Computed values

N_i near the SiO2/Si3N4 interface (5.6 Å from interface 1 in the amorphous SiO2 layer, with 1 O and 1 Si nearest neighbors at charge 0 versus 1 O and 2 Si at charge -1) was studied in HISS (remark: one site in one model; shallow levels aren't counted), where its stable charge state at the a-Si3N4 VBM equals 0.00 e and its q at E_F = E_CBM of amorphous Si3N4 equals -1 e.

Within DFT-HSE06, a-Al2O3/a-Si3N4 interface with a nearby nitrogen vacancy (4.1 Å deep in the a-Si3N4 layer measured from interface 2, bonded to 2 Si) (remark: one site in one model; shallow levels aren't counted; its rebonding leaves an atom further out short of a bond) is found to have a stable charge state at the a-Si3N4 VBM of 3 e and a q at E_F = E_CBM of amorphous Si3N4 of -1 e.